B3LYP-D4/C-PCM run on the second transition state in the aqueous oxidation of the Si-Ge bond of SiH2(GeH3)-GeH3 (a cluster model of SiGe) by HO2⁻, 1 further explicit water, etchant at 1 mol/L, multistep oxidation; at this point: Ge-O forms, Si-Ge breaks and O-O breaks finished: internuclear distance of the scissile Si–Ge bond to the leaving group = 2.588 angstrom, abs(ν_imag) = 433 cm⁻¹
B3LYP-D4/C-PCM run on the intermediate in the aqueous cleavage of the Si-Ge bond of Si(OH)F2-GeH3 (a cluster model of SiGe) by HF, 3 further explicit waters, etchant at 1 mol/L, associative path; at this point: adduct finished: internuclear distance of the scissile Si–Ge bond to the leaving group = 2.392 angstrom
B3LYP-D4/C-PCM run on first transition state in the aqueous oxidation of the Si-Ge bond of Si(GeH3)(OH)F-GeH3 (a cluster model of SiGe) by HO2⁻, 3 further explicit waters, etchant at 1 mol/L, multistep oxidation; at this point: Si-O forms and 2 H transfers finished: internuclear distance of the scissile Si–Ge bond to the leaving group = 2.398 angstrom, abs(ν_imag) = 346 cm⁻¹, length of the forming Si–O bond = 2.100 angstrom, angle of the bond being formed to the leaving-group bond = 87 degrees
B3LYP-D4/C-PCM run on the second transition state in the aqueous cleavage of the Si-Ge bond of SiF3-Ge(SiH3)3 (a cluster model of SiGe) by HF2⁻, 3 further explicit waters, etchant at 1 mol/L, associative path; at this point: Si-F forms and H transfer finished: internuclear distance of the scissile Si–Ge bond to the leaving group = 2.423 angstrom, abs(ν_imag) = 98 cm⁻¹, length of the forming Si–F bond = 2.435 angstrom, angle of the bond being formed to the leaving-group bond = 83 degrees
B3LYP-D4/C-PCM run on first intermediate in the aqueous cleavage of the Si-Ge bond of SiH(GeH3)(OH)-GeH3 (a cluster model of SiGe) by water (helped by NH3), 3 further explicit waters, etchant at 1 mol/L, associative path; at this point: adduct finished: internuclear distance of the scissile Si–Ge bond to the leaving group = 2.610 angstrom
B3LYP-D4/C-PCM run on intermediate in the aqueous oxidation of the Si-Ge bond of SiH3-GeH3 (a cluster model of SiGe) by H2O2 with HF, 3 further explicit waters, etchant at 1 mol/L, its parts already together, multistep oxidation; at this point: adduct finished: internuclear distance of the scissile Si–Ge bond to the leaving group = 2.515 angstrom, internuclear separation R(Si–O) of the new bond = 1.934 angstrom, ∠(new ligand–central atom–leaving group) = 174 degrees
B3LYP-D4/C-PCM run on the second intermediate in the aqueous oxidation of the Si-Ge bond of SiH2(OH)-GeH3 (a cluster model of SiGe) by H2O2 with F⁻, 3 further explicit waters, etchant at 1 mol/L, its parts already together, multistep oxidation; at this point: adduct finished: internuclear distance of the scissile Si–Ge bond to the leaving group = 2.391 angstrom
B3LYP-D4/C-PCM run on second activated complex formed when an aqueous OH⁻ ion cleaves the silicon–germanium bond of the SiGe model compound Si(GeH3)(OH)2-GeH3, 2 further explicit waters, etchant at 1 mol/L, associative path; at this point: Si-Ge breaks finished: internuclear distance of the scissile Si–Ge bond to the leaving group = 2.949 angstrom, abs(ν_imag) = 85 cm⁻¹